Mo2RuNb (Imm2); r2SCAN+SOC; DOS within ~0.2 eV of EF 0.892 states/eV per atom; ⟨vF⟩ 4.056 10⁵ m/s
In3AlZn2Zr2 (Fmmm); r2SCAN meta-GGA; DOS within ~0.4 eV of EF 0.253 states/eV per atom; maximum zone-centre phonon frequency ω_max of the modelled cell 283.2 1/cm; mixing energy relative to ZrZnAl2 and ZrZnIn2 in the P4/mmm structure 23.37 meV/atom
NaAg4Br5 (I4/mmm), +0.8% biaxial strain in the (001) plane; GGA-PBEsol; energy relative to the unstrained structure 0.603 meV/atom; direction-averaged in-plane stress σip (positive for tension) 0.511 GPa
SrGeTeO6 (P312); B3LYP; calculated minimum vertical band gap 5.538 eV
In4PAsSb2 (R3m); r2SCAN meta-GGA (remark: metallic, and in good metals electrons carry most of the heat; the lattice part leaves out scattering by electrons, so may be too high); lowest zone-center optical phonon frequency (negative if imaginary) 29.90 1/cm; Tr(κL)/3 at 300 K 9.975 W m⁻¹ K⁻¹; lattice thermal conductivity perpendicular to the c axis at 300 K 10.94 W m⁻¹ K⁻¹; mean phonon thermal conductivity κph at 300 K, excluding phonon-isotope scattering 10.01 W m⁻¹ K⁻¹
Ga5IrZr (P4/mmm); PET-OMat-S (machine-learned potential); lowest zone-center optical phonon frequency (negative if imaginary) 88.15 1/cm
Ti3S2Se3Te (P3m1); DFT-LDA; heat of formation -1.25 eV per atom
PbRu (Pm-3m); sX-LDA; volume 17.5 A^3/atom
Na3Rb2CsAs2 (R-3m); GGA-PBEsol (remark: doubtful: the gap is so narrow that the bands may be inverted); average electron effective mass 0.07 m_0
Sc2N (P63mc); r2SCAN meta-GGA; heat of formation -1.43 eV per atom
NiCoBaP2 (I-4m2); SevenNet-l3i5 (machine-learned potential); polycrystalline shear modulus in the Voigt-Reuss-Hill approximation 31.76 GPa; Young's modulus E in the Hill approximation 83.27 GPa; elastic stiffness c11 145.3 GPa; elastic stiffness c12 29.39 GPa; elastic stiffness c13 56.77 GPa; elastic stiffness c33 90.47 GPa
Hf3MoN (Pm-3m); WC; DOS within ~0.2 eV of EF 0.583 states/eV per atom